Crystal & Functional & Remark & Result \\
\hline
interface between CuAu (101) and silicon carbide (112̄0) (4H structure) & r2SCAN+rVV10 with HSE06 band edges & - & Schottky barrier Φn 1.81 eV \\
orthorhombic zirconia (100) on a cubic nickel (100) substrate & r2SCAN+rVV10 & an idealized interface; this method failed its lab check & reciprocal of the relaxed-ion interface capacitance per unit area 1.2 m²/F; additional equivalent oxide thickness (EOT) including ionic relaxation 0.4 angstrom \\